Calculated properties

| compound | space group | functional | hole mass (harmonic mean over directions) [m_e] |
|---|---|---|---|
| W4SSe7 | Pm | PBE+D3(BJ) | 0.815 |